Calculated properties

We ran r2SCAN on Ta₅Ge (space group No. 11) and found that its cell volume per atom is 17.5 Å³ per atom. We ran r²SCAN+U on BaU₂O₇ (space group No. 139) and found that its K0 is 62 GPa. We ran r²SCAN+DMFT at 600 K with a fixed double counting on Hf₂Ti₆MnB₁₈ (space group No. 166) (double counting: fixed, bands: r2scan, kelvin: 600) and found that its proportion of states on the magnetic ions at the poorer edge of the DMFT band gap, defined as 0 if the gap is absent or set by a broad band is 0.00 %. When RhSCl (space group No. 156) is calculated with a photovoltaic cell's simulation (drift-diffusion, with HSE06's gap and AMSET on r²SCAN's bands), the PCE under a 405 nm laser is 56.5 %, the fill factor under 405 nm laser illumination is 89 %, the short-circuit current per unit incident power under 405 nm laser illumination is 326 mA/W and the open-circuit voltage under 405 nm laser illumination is 1.94 V. We ran r2SCAN on the (001) surface of Mg7Al22O40 (space group Cm) and found that its surface energy per unit area is 2.19 J m-2. When V₂MoO₆ (space group No. 14) is calculated with a test of r²SCAN+U's magnetic order (no splitting calculated) (remark: not an altermagnet), the average altermagnetic spin splitting (HSE06) is 0.000 eV. We ran r²SCAN+rVV10 on ZnBe4Te5 (space group C2) and found that its cell volume per atom is 23.5 Å³ per atom. When a (112̄0)-oriented VCrAl surface (space group No. 164) is calculated with r2SCAN, the surface energy per unit area is 2.16 J m-2. When MnHfTi₄N₅ (space group No. 129) is calculated with PBEsol, the cell volume per atom is 9.9 Å³ per atom. We ran r²SCAN+rVV10 on Mn₇Rh₈S (space group No. 221) and found that its D_calc is 9.34 g/cm³, its energy above the lowest-energy combination of other phases is 66 meV/atom, its cohesive energy (E_coh) is 4.99 eV/atom and its D(EF) is 0.57 per eV per atom. We ran r2SCAN on CaNb4O6 (space group P4/mmm) and found that its rigidity modulus is 99 GPa and its E-modulus is 255 GPa. When Ca2PbSnTeSe3 (space group Pmmm) is calculated with r2SCAN, the rigidity modulus is 29 GPa and the E-modulus is 73 GPa. When RhSF (space group No. 186) is calculated with HSE06, the theoretical electronic band gap is 2.49 eV. When V₆Si₄O₁₃F₂ (space group No. 2) is calculated with HSE06, the theoretical Eg (direct) is 3.65 eV. When CaAl₅P₃ (space group No. 11) is calculated with r2SCAN, the D_calc is 2.42 g/cm³, the energy above the lowest-energy combination of other phases is 71 meV/atom, the cohesive energy (E_coh) is 3.96 eV/atom and the D(EF) is 0.16 per eV per atom. We ran r2SCAN on SiPN₃ (space group No. 9) and found that its cell volume per atom is 11.2 Å³ per atom.